Calculated properties

| compound | space group | case | experiment | theory | remark | net magnetization [μB/atom] |
|---|---|---|---|---|---|---|
| PdNi2Ga | P4/mmm | -0.8% biaxial strain in the (110) plane | - | PBEsol | - | 0.2 |
| NiCrF6 | R-3 | - | - | r2SCAN+rVV10 | - | 0.0 |
| CuCoP | P4/nmm | - | - | SOGGA | - | 0.0 |
| GdCo2IrPt2 | Imma | - | - | r²SCAN | - | 2.0 |
| Ni2SiO4 | Fd-3m | -0.8% biaxial strain in the (110) plane | - | r²SCAN | - | 0.6 |
| Ca2Co2O5 | Ima2 | - | - | HSE06 | not the ground state | 0.7 |
| FeMn3PtNi4 | Imm2 | - | - | BEEF-vdW | not the ground state | 1.6 |
| CaOsO4 | I41/a | - | - | AM05 | - | 0.0 |
| ZrVO4 | Pc | - | - | HISS | - | 0.2 |
| hexagonal MnCoGe | P63/mmc | +3% uniaxial strain along [11-20], other dimensions held | unstrained MnCoGe (Ni2In type, P63/mmc): saturation moment per atom = 0.9 μB | r²SCAN | - | 1.5 |
| MnCo2Sn3 | Cmmm | +2% isotropic strain within the (100) plane | - | r²SCAN | - | 1.0 |
| Fe3Pd2 | I4/mmm | - | - | LDA | - | 1.7 |
| VPt2Al | Fm-3m | - | - | BLYP | - | 0.5 |
| NiAlO3 | R-3 | - | - | r2SCAN+rVV10 | - | 0.2 |
| EuMg2Au | Cmcm | - | - | r²SCAN | - | 1.8 |
| Cs2CoRhS4 | Imm2 | - | - | HSE06 | - | 0.2 |
| SrNiMn2 | R3m | - | - | HSE06 | not the ground state | 2.3 |
| CaInVF6 | P312 | uniaxial strain ∥ [0001]: -2.25% | - | PBEsol+SOC | - | 0.2 |
| Fe4Ga4SiGe | C2/m | - | - | optB86b-vdW | not the ground state | 0.6 |
| Na2RuCl6 | R-3 | on the lattice of Na2RuBr6 | - | rVV10+SOC | - | 0.2 |
| MnPt | P4/mmm | - | - | LDA | - | 0.0 |
| MnGaSn | I4mm | - | - | mBEEF | - | 0.0 |
| ScCo2Sn | Fm-3m | - | saturation moment per atom = 0.255 μB (at 4.2 or 5 K) | HSE06 | - | 0.8 |
| SrPbFeNbO6 | F-43m | - | - | r²SCAN | not the ground state; doubtful: two programs disagree under PBEsol | 0.5 |